According to HSE, Zn6Se5S (space group P31m) has a calculated energy gap of 2.58 eV.
At the PET-OMAD-S (machine-learned potential) level, La3NAs2 (space group Immm) shows a volume of 25.2 Å³ per atom.
At the SevenNet-0 (machine-learned potential) level, Pd2HfP2 (space group P-3m1) shows a volume of 16.6 Å³ per atom.
At the GGA-PBEsol level, InAuY2 (space group P4/mmm) shows a ρλ perpendicular to the c-axis of 18.23 10⁻¹⁶ Ω m², a (ρλ)_c of 12.71 10⁻¹⁶ Ω m², a Poisson's ratio (Hill) of 0.313, a speed of sound (longitudinal, polycrystalline) of 3.770 km/s, a vt (polycrystal) of 1.968 km/s and an elastic-constant Debye temperature TD of 227.2 K.
According to PET-OMat-S (machine-learned potential), ordered Sn0.5Ge0.25Si0.25 (space group C2) (+2.4% [100] uniaxial strain) has a volume of 28.9 Å³ per atom.
According to GGA-PBEsol, Rh2RuZrB (space group P4/mmm) has a ΔHf of -0.65 eV per atom.
At the rev-vdW-DF2 level, HfSSe (space group P3m1) shows a calculated direct gap Eg,dir of 0.914 eV.
According to GGA-PBEsol, MoGeSi (space group I4mm) has a room-temperature resistivity of 19.4 μΩ cm.
According to optB88-vdW, Sc2S (space group P4/nmm) (+1.5% equibiaxial strain in (100), other strain components zero) has a density of states N(E) averaged over approximately EF ± 0.2 eV of 0.847 states/eV per atom.
At the HSE level, Ti2NbC2N (space group P3m1) (remark: doubtful: it includes the strain energy of another functional's geometry) shows a ΔHf of -1.14 eV per atom.
According to GGA-PBEsol, IrNi (space group Pm-3m) has a calculated energy gap of 0.00 eV.
At the r²SCAN level, ZnAg2Se4 (space group I41/a) (lattice fixed to that of Ag2CdSe4) shows a frequency of the lowest Γ-point optical mode (negative values denote imaginary frequencies) of -40.74 cm^-1.
At the GLLB-SC level, Bi2O3 (space group R3m) shows a calculated direct gap Eg,dir of 4.637 eV. Experimentally, Bi2O3 (β, tetragonal, P-421c) has a band gap of 2.58 eV.
According to r²SCAN, ordered PbGe0.5Si0.5Se4 (space group C2/m) has a ΔHf of -0.18 eV per atom.
At the MACE-MPA-0 (machine-learned potential) level, CaSb2 (calcium diantimonide) (space group P21/m) shows a volume of 29.5 Å³ per atom.
According to HSE, Pb2GeSeTe2 (space group Imm2) (remark: doubtful) has a directional harmonic mean hole mass ⟨1/mh*⟩⁻¹ of 0.561 m_0.
At the optB88-vdW level, LaHBr2 (space group R3m) (lattice fixed to that of LaHCl2) (remark: without LO-TO splitting) shows a highest Γ-point phonon frequency of 1088 cm^-1.
According to MACE-MPA-0 (machine-learned potential), RuMoCr2 (space group R-3m) has a Poisson's ratio (Hill) of 0.347, a speed of sound (longitudinal, polycrystalline) of 6.055 km/s, a vt (polycrystal) of 2.930 km/s and an elastic-constant Debye temperature TD of 413.7 K.
At the r²SCAN level, ordered Mg0.5Zn0.5S0.25Se0.75 (space group P3m1) shows a frequency of the lowest Γ-point optical mode (negative values denote imaginary frequencies) of 43.08 cm^-1.
According to rev-vdW-DF2, Zn3Ni3Si (space group R-3m) (lattice fixed to that of Ni3Zn3Ga) has a maximum site-projected spin moment of 0.000 Bohr magnetons.
At the HSE level, Ir2SmGe2 (space group I4/mmm) shows a density of states N(E) averaged over approximately EF ± 0.2 eV of 0.339 states/eV per atom, a degree of spin polarisation around EF of 38.95 % and a maximum site-projected spin moment of 5.812 Bohr magnetons.
According to HSE, AuLaBa2 (space group P4/mmm) (remark: without LO-TO splitting) has a highest Γ-point phonon frequency of 86 cm^-1.
At the SevenNet-0 (machine-learned potential) level, AgEuTeF (space group P4/nmm) shows a frequency of the lowest Γ-point optical mode (negative values denote imaginary frequencies) of 39.68 cm^-1.
According to r²SCAN, OsSc2Zn3 (space group P4/mmm) (lattice fixed to that of Mg3Sc2Os) has an average nearest-neighbor distance of 2.852 Å and a mean distance d_avg of the 12 nearest atoms from the Zn site of 3.146 Å.
According to rVV10, 1T-vanadium(IV) telluride (-1.5% biaxial strain parallel to (0001)) has a magnetic moment per atom of 0.37 μB per atom.
According to WC, NiCo4 (space group Immm) has a density of states N(E) averaged over approximately EF ± 0.2 eV of 1.143 states/eV per atom, a degree of spin polarisation around EF of -73.05 % and a maximum site-projected spin moment of 1.709 Bohr magnetons.
At the SOGGA11 level, Bi2InSr (space group C2/m) shows a volume of 31.9 Å³ per atom.
At the r²SCAN level, PbCaAg2Cl6 (space group R3) shows an electron band mass of 1.31 m_0.
At the HSE level, ordered CuGaSe1.5Te0.5 (space group C2) shows a lattice parameter a of 12.66 Å, a b of 5.743 Å, a c of 5.771 Å, a density ρ of 5.579 g/cm^3, an average nearest-neighbor distance of 2.456 Å and a conventional unit-cell parameter β of 116.5 °.
According to HSE, Zn3Be3S5Se (space group P3m1) has a calculated direct gap Eg,dir of 3.365 eV.
According to PET-OMAD-S (machine-learned potential), HgAg2GeS2Se2 (space group Fmm2) has a ΔHf of -0.20 eV per atom.
At the GGA-PBEsol level, Sb2Te5 (space group Fdd2) shows a ΔHf of 0.08 eV per atom.